Simulation summary

Ag5BiF8 (I-4m2, no. 119) / r²SCAN (remark: has imaginary modes) / softest phonon mode frequency (negative if unstable) -15 cm^-1 / upper limit of the phonon spectrum 406 cm^-1